Computed values

compound & case & method & remark & adsorption energy (negative if bound) [eV] \\
\hline
SiH$_3$Cl/Si(111):H, with each top-layer Si bonded to a single H & adsorbed as the whole molecule, 0.87 per square nanometre & rev-vdW-DF2//r2SCAN+rVV10 & not checked against measurements & -0.20 \\